Calculated properties

wet-etch step in which H3PO4 in water breaks the Zr-O bond of the ZrO2 cluster model ZrF3-OZr(OH)3, with 3 extra explicit water molecules and 1 M etchant, route where the new group first attaches to the metal by ωB97M-V/C-PCM//B3LYP-D4 (remark: this method missed its lab check; includes the metal's uptake of water; the metal may hold too few waters; forms with a further bridge, which can be much lower, were left out) → Gibbs free energy change at 25 °C on going from the separated reactants to transition state 4 (breaking of the Zr-O bond) -136.6 kJ mol⁻¹, G(product complex) − G(separated reactants) at 25 °C -122.5 kJ mol⁻¹